Simulation summary

A freestanding 0.76-nm-thick (111)-oriented thin film of cubic cobalt monosilicide (space group P213) (12 atomic layers, unlike faces with the top one Co-terminated and cut 0.71 Å above the next Si layer, with 3 H atoms/nm² adsorbed in an ordered layer on the top face) was studied in DFT (r2SCAN) (remark: magnetic here, unlike the bulk, perhaps spuriously; functionals differ widely on its moments), where its density of states at the Fermi level (per atom of the conductor) equals 0.106 states/(eV atom). The C–Ga complex (CO–GaAl) in α-alumina (space group R-3c) (charge +3, spin 1/2, about C1 symmetry, nucleus: Ga with 5 O at 1.91 to 2.05 Å and 1 C at 2.12 Å, part of the defect, 2.12 Å from the atom with the most spin) was studied in hybrid DFT (HSE06), where its quadrupole coupling eQVzz/h of ⁶⁹Ga equals 19.2 MHz, its field-gradient asymmetry η equals 0.15, its net spin on the atom (in its Voronoi cell) equals 0.034 electrons, its net s spin on the atom (in its PAW sphere) equals 0.006 electrons, its net p spin on the atom (in its PAW sphere) equals 0.018 electrons and its net d spin on the atom (in its PAW sphere) equals 0.016 electrons. Si-site Zn (ZnSi) in 3C-silicon carbide (space group F-43m) (3C polytype, charge -1, spin 1/2, about C3v symmetry, nucleus: Si with 4 C at 1.84 to 1.90 Å, 4.93 Å from the atom with the most spin, mean of 3 alike) was studied in hybrid DFT (HSE06) (remark: the isotropic part lacks core polarization), where its isotropic ²⁹Si hyperfine coupling a equals -2.81 MHz and its axial ²⁹Si hyperfine coupling b (A∥ = a + 2b) equals -1.38 MHz. Within r2SCAN with semicore states, an O atom (bonded to 2 Ga and 1 Zn at 1.83 to 1.90 Å) in amorphous In-Ga-Zn oxide (In:Ga:Zn = 1:2:1) (defect-free, quenched sample 7) (remark: such values missed their lab check; a learned potential made the glass) is found to have a quadrupole coupling C_Q of ¹⁷O of 5.84 MHz. Within DFT (r2SCAN), the vacancy–F complex (V_Ca–F_i) in cubic calcium fluoride (space group Fm-3m) (in its lowest form at each charge) (remark: the supercell may bias an open shell's anisotropy; not checked against measurements) is found to have a lowest principal value of the elastic dipole (positive if it expands the crystal) (charge 0) of 1.8 eV, a middle principal value of the elastic dipole (positive if it expands the crystal) (charge 0) of 6.8 eV and a highest principal value of the elastic dipole (positive if it expands the crystal) (charge 0) of 8.5 eV. Within hybrid DFT (HSE06), Se-site C (CSe) in cubic ordered Mg0.25Zn0.75Se (space group P-43m) (an ordered alloy) is found to have a distance from the C atom to its nearest neighbour, Zn (charge -1) of 2.00 Å, a displacement of the C atom from the lattice site (charge -1) of 0.11 Å, a distance from the C atom to its nearest neighbour, Zn (charge -2) of 1.95 Å and a displacement of the C atom from the lattice site (charge -2) of 0.07 Å. SiHCl2 adsorbed on Si-terminated IrSi(011) (axes b < a < c) precovered with 4.4 PF3 per nm² (1.57 nm² cell) was studied in r2SCAN+rVV10//rev-vdW-DF2 (remark: the same calculation in rev-vdW-DF2 missed its lab check on clean surfaces; an adsorbed state may be short-lived), where its change in adsorption energy from the clean surface (positive if weaker) equals 1.36 eV. Within r2SCAN+rVV10, the reaction Si-O + HBr → Si-Br + H-O of one molecule with one Si-O bond in non-crystalline SiOCN with 11 atom % H (represented by Si40O40N18C10H14) (at one 1.64 Å bond picked as typical, with the attacked Si bonded to 2 O and 2 C, and the leaving O to 2 Si at an angle of 120° to the bond) (remark: this method missed its lab check on reaction energies; the glass is a bond-switching model) is found to have a free energy of reaction (each gas at 1 bar, 25 °C) of 2.38 eV, a free energy of reaction (each gas at 1 bar, 400 °C) of 2.96 eV and a free energy of reaction (each gas at 1 bar, 900 °C) of 3.71 eV. Within transition-state theory on r2SCAN+rVV10, a single Zn adatom at a densely packed step edge of Mo(110) (remark: this method missed its lab check on barriers; the slab's magnetism may be an artefact) is found to have a rate per path of hopping on the terrace (25 °C) of 6e+07 s⁻¹, a rate per path of hopping on the terrace (100 °C) of 4.8e+08 s⁻¹, a rate per path of hopping on the terrace (250 °C) of 5.1e+09 s⁻¹ and a rate per path of hopping on the terrace (400 °C) of 1.9e+10 s⁻¹. Within harmonic transition-state theory on r2SCAN+rVV10//rev-vdW-DF2, the elementary step SiI2N(CH3)2* → N(CH3)2* + SiI2* over Si/Ti-terminated C54-TiSi2(131) with lattice axes ordered a < b < c (remark: the same calculation in rev-vdW-DF2 missed its lab check on barriers; an adsorbate has partly split; further bonds break past the saddle) is found to have a log10 of the forward rate constant in s⁻¹ (200 °C) of 5.6, a log10 of the forward rate constant in s⁻¹ (300 °C) of 7.1 and a log10 of the forward rate constant in s⁻¹ (400 °C) of 8.1. Within r2SCAN+rVV10, the reaction Si-O + NH3 → Si-NH2 + H-O of one molecule with one Si-O bond in amorphous phase of Zn2SiO4 (at one 1.6 Å bond picked for a low transition state, with the attacked Si bonded to 4 O, and the leaving O to 1 Si and 1 Zn at an angle of 109° to the bond) (remark: a learned potential made the glass; other bonds change too; leaves out any barrier to the bond's final parting; includes a lasting rearrangement of the glass) is found to have a zero-point correction to the transition-state energy (relative to the free gas and the empty glass) of 0.08 eV. Within RPBE//rev-vdW-DF2, TiI4 adsorbed on Al-terminated γ-TiAl(110) precovered with 6.6 C2H5 per nm² (1.37 nm² cell) (remark: the same calculation in rev-vdW-DF2 missed its lab check on clean surfaces; the surface itself rearranges; may include the slab's own magnetism; the program warned about an electronic state; may include a further rebuilding of the surface; it binds differently on the clean surface) is found to have a change in adsorption energy from the clean surface (positive if weaker) of 0.46 eV.